Calculations on Sc4Bi2AsTe (P2/m, no. 10) with r2SCAN+rVV10 yield a Drude plasma energy ħΩ_p of 3.36 eV, a v_F,rms of 5.73 ×10⁵ m/s, a product of resistivity and mean free path of 25.3 ×10⁻¹⁶ Ω m², a minimum plasma frequency of 3.24 eV, a max. plasma freq. of 3.46 eV and a ρλ product along the best axis of 24.8 ×10⁻¹⁶ Ω m².
With r2SCAN meta-GGA, we obtain for Y3(BO3)S3 (P-1, no. 2) an electron mass 2° off the [1−10] direction of 0.42 m₀, an electron effective mass m* along a direction tilted 25° from the reciprocal axis a* of 0.44 m₀ and an out-of-plane (⊥ ab) electron effective mass m* of 26 m₀.
Calculations on Sc2MoIr5B2 (P4/mbm, no. 127) with r2SCAN meta-GGA yield a principal EFG component V_zz at the Sc site of -0.48 ×10²¹ V/m², an asymmetry parameter of the electric field gradient at Sc of 0.92, an unsigned quadrupole coupling constant (QCC) of Sc of 2.55 MHz, a maximum scandium nuclear quadrupole resonance (NQR) frequency of 0.497 MHz, a principal EFG component V_zz at the Mo site of -2.43 ×10²¹ V/m² and an asymmetry parameter of the electric field gradient at Mo of 0.00.
Calculations on CsSrMn2I8 (P-3) with r2SCAN+U+rVV10 yield a Fermi-level density of states of 0.62 per eV per atom.
Calculations on AgFeF4 (Cmcm, no. 63) with r2SCAN+U yield a B/G of 2.87, a longitudinal sound velocity v_L of 4.50 km s⁻¹, a transverse acoustic velocity of 2.19 km s⁻¹, a Debye velocity of 2.46 km s⁻¹, a Debye temperature θ_D of 306 K and a minimum phonon thermal conductivity of 0.86 W/m-K.
Calculations on PdSnSe2 (Pmn2_1, no. 31) with r2SCAN meta-GGA yield a mean Bader charge on palladium atoms of -0.03 e, a mean Bader charge on tin atoms of 1.02 e and a mean Bader charge on selenium atoms of -0.49 e.
When Na2Mg(CO3)2 (R-3) is measured, the refractive index is 1.6052 (eitelite, at 589 nm, in the basal plane). Calculations on Na2Mg(CO3)2 (R-3, no. 148) with r2SCAN shifted to the HSE06 gap yield a refractive index in the long-wavelength limit of 1.56, a high-frequency relative permittivity of 2.45, a RI at 589 nm of 1.58, a birefringence in the long-wavelength limit of 0.161, a birefringence at 589 nm of 0.168 and a reciprocal dispersive power of 70.
Calculations on K4CdAsP (R3m, no. 160) with r2SCAN+rVV10 yield a hull distance of 0.0 meV per atom, an atomization energy per atom of 2.16 eV per atom and a mass per unit volume of 2.44 g/cc.
With r2SCAN+rVV10, we obtain for Ca3BiN (P6_3/mmc, no. 194) an electron DOS mass m_de of 0.19 m₀, a N_C (300 K) of 2.1e+18 cm⁻³, a splitting between the lowest and second-lowest conduction bands of 0.30 eV, an effective mass of holes of 0.21 m₀, a hole density-of-states effective mass of 0.25 m₀ and a hole effective density of states (Nv) at room temperature of 3.2e+18 cm⁻³.
With r2SCAN+rVV10 shifted to the HSE06 gap, we obtain for Rb4AuHBr2 (P2/m, no. 10) a refractive index in the long-wavelength limit of 1.73, a high-frequency relative permittivity of 2.99, a RI at 589 nm of 1.79, a birefringence in the long-wavelength limit of 0.011, a birefringence at 589 nm of 0.019 and a reciprocal dispersive power of 16.
Calculations on ZnAl (R-3m, no. 166) with r2SCAN meta-GGA yield a mean Bader charge on zinc atoms of -0.19 e and a mean Bader charge on aluminum atoms of 0.19 e.
Calculations on Ag4Zn5 (I4/mmm, no. 139) with r2SCAN meta-GGA yield a CIELAB lightness L* of 89, a CIELAB a* (+ red, − green) of 4, a yellowness (b*) of 3 and a CIE 1976 a,b chroma of 5.